First-principles data

At the rev-vdW-DF2 level, lithium on the magnesium site in intermetallic Mg2Pt9Ag (No. 123) (1 out of 4) shows a DOS within ~0.4 eV of EF of 0.780 states/eV per atom. According to HSE, NdIrSi3 (neodymium iridium silicide) (No. 107) has a DOS within ~0.4 eV of EF of 0.234 states/eV per atom, a spin polarisation of the electronic states near the Fermi level of 0.82 % and a maximum site-projected spin moment of 3.026 μ_B.